DFT results

At the TASK level, interstitial Ga atom in the vicinity of the a-Al2O3/a-InGa3Zn2O8 interface (1.3 Å into the amorphous InGa3Zn2O8 from interface 1, bonded to 4 O at charge +3, bonded to 1 Ga + 3 O at charge +1) (remark: one site in one model; shallow levels aren't counted; includes a wider rearrangement of the stack; the defect moves or rebonds away from this site) shows a stable charge with the Fermi level at the VBM of amorphous InGa3Zn2O8 of 3 e and a stable charge with the Fermi level at the CBM of amorphous InGa3Zn2O8 of 1 e.